| formula | symmetry | system | theory | mean density of states in a window of roughly ±0.2 eV centred on E_F [states/eV per atom] |
|---|---|---|---|---|
| ScCd2 | Fd-3m | on the lattice of ScAl2 | DFT-LDA | 1.104 |